Calculated properties

With PBEsol, we obtain for the (001) facet of Pd8InGa2 (space group Immm) (12.1 Å film) a work function of 4.93 eV.
Calculations on the (001) surface of Cr2AgS4 (space group C2/m) (5.3 Å film) with LDA yield a work function of 5.61 eV.
With HSE06, we obtain for the (110) facet of CuGaGe (space group F-43m) (4.1 Å film) a work function of 4.48 eV.
Calculations on the (110) surface of Ag5Cu (space group P4/mmm) (6.0 Å film) with HISS yield a work function of 4.19 eV.
Calculations on the (110) surface of In6GaBi2 (space group C2/m) (9.3 Å film) with r2SCAN yield a work function of 3.97 eV.
Calculations on a (10-10) surface slab of Hf2Ni4ZnIn (about 7 Å thick, with Pt for the outermost Ni) with vdW-DF-cx yield a work function of 4.66 eV.
Calculations on the (110) facet of Mn2FeGa (space group F-43m) (6.0 Å film) with HISS (remark: doubtful) yield a work function of 4.56 eV.
Calculations on the (110) facet of Rh4Cu (space group I4/m) (4.2 Å film) with HISS yield a work function of 4.56 eV.
Calculations on the (100) surface of Ti2C (space group Pnma) (5.0 Å film) with PBEsol yield a work function of 2.92 eV.
Calculations on P substituting for Se in a sheet of TeSe2 (1 in 24) with PBEsol yield a work function of 5.20 eV.
With PBEsol, we obtain for the (100) surface of RhCu3 (space group I4/mmm) (5.5 Å film) a work function of 4.92 eV.
With PBEsol, we obtain for the (10-10) facet of Y3NiGa3Sn2 (space group P-62m) (18.7 Å film) a work function of 3.47 eV.
Calculations on the (001) surface of Pt8Ni (space group I4/mmm) (3.9 Å film) with PBEsol yield a work function of 5.77 eV.
With r2SCAN, we obtain for a (100) surface slab of FeIr2Rh (about 8 Å thick ({110} on the underlying tetragonal axes)) a work function of 5.03 eV.
With SOGGA, we obtain for the (11-20) surface of Y2AuCuSi2 (space group P-6m2) (6.3 Å film) a work function of 4.20 eV.
With r2SCAN, we obtain for a (110) surface slab of Hf4C3N (about 11 Å thick ({100} on the underlying cubic axes), with Si for the outermost C) a work function of 4.44 eV.